## parascandolaite (potassium trifluoromagnesate), $\mathrm{Bi_{Mg}}$, 1 out of 7
r2SCAN results
net magnetic moment of the simulation cell (spin only): 1 μ_B
maximum atom-resolved spin moment: 0.528 μ_B

## ordered Hf$_{0.75}$Zr$_{0.25}$Se$_{2}$ [P$\bar{3}$m1], $\mathrm{Va_{Hf}}^{0}$ (site 2 of 2), 36-atom simulation cell
PBE results
remark: doubtful: the moment doesn't fit the electron count, so bands are partly filled on this k-mesh
net magnetic moment of the simulation cell (spin only): 2.124 μ_B
maximum atom-resolved spin moment: 0.363 μ_B